Task: estimate the r²SCAN result for Ca1 Ge2 Ni1 (space group #63).
Answer: formation energy -0.6 eV per atom

Task: estimate the r²SCAN result for Al1 Ti3 Zn1 (space group #107).
Answer: formation energy -0.3 eV per atom

Q: What does rev-vdW-DF2 give for Ta2Te3 (space group C2/m)?
A: The formation energy is -0.3 eV per atom.

Task: estimate the r²SCAN result for Ba2 S3 Sn2 Te1 (space group #1).
Answer: formation energy -1.4 eV per atom

Task: estimate the r2SCAN+D4 result for Y2PtN2 (space group I4/mmm).
Answer: formation energy -1.7 eV per atom

Task: estimate the PBEsol result for LiSc2O3 (space group I41/amd).
Answer: formation energy -3.1 eV per atom

Q: What does r2SCAN+rVV10 give for TeCl4 (space group P41212)?
A: The formation energy is -0.8 eV per atom.
When TeCl4 (C2/c) is measured, the formation enthalpy is -326.4 kJ/mol (298 K).

Task: estimate the r²SCAN result for Au1 Pd2 Y1 (space group #123).
Answer: formation energy -0.9 eV per atom

Q: What does r2SCAN+D4 give for Au1 H2 Li1 O2 (space group #49)?
A: The formation energy is -1.1 eV per atom.

Q: What does r²SCAN give for LuHgIn (space group P63mc)?
A: The formation energy is -0.5 eV per atom.

Q: What does r²SCAN give for Bi1 F7 Tl2 (space group #8)?
A: The formation energy is -2.2 eV per atom.

Task: estimate the r²SCAN result for CaSnBi2 (space group P4/mmm).
Answer: formation energy -0.4 eV per atom

Q: What does r2SCAN+rVV10 give for Hg2 Pd1 (space group #139)?
A: The formation energy is -0.1 eV per atom.

Task: estimate the r²SCAN result for Al5 Pt4 Si3 (space group #215).
Answer: formation energy -0.8 eV per atom

Q: What does r²SCAN give for Ca5 Ga3 (space group #140)?
A: The formation energy is -0.4 eV per atom.

Task: estimate the rev-vdW-DF2 result for Re1 Te2 (space group #2).
Answer: formation energy -0.1 eV per atom

Q: What does r²SCAN give for Cu2 Li1 Si1 (space group #225)?
A: The formation energy is -0.2 eV per atom.

Task: estimate the rev-vdW-DF2 result for Bi1 Ge1 I1 (space group #166).
Answer: formation energy -0.1 eV per atom

Task: estimate the r²SCAN result for Ba1 Ge2 Li1 (space group #62).
Answer: formation energy -0.6 eV per atom

Task: estimate the r²SCAN result for Li2BeH4 (space group Pmn21) (no spin).
Answer: formation energy -0.3 eV per atom

Task: estimate the r2SCAN+rVV10 result for Na6 O4 (space group #2).
Answer: formation energy -1.3 eV per atom

Task: estimate the r2SCAN+D4 result for Li1 N3 (space group #12).
Answer: formation energy -0.2 eV per atom
In experiments on it, the formation enthalpy is 2.6 kcal/mol (298 K).

Q: What does r²SCAN give for Ir3 Si1 (space group #140)?
A: The formation energy is -0.4 eV per atom.
In the lab, it shows a formation enthalpy of -36.7 kcal/mol (298 K).

Q: What does r2SCAN+U give for CsFeO2 (space group I-42d)?
A: The formation energy is -1.8 eV per atom.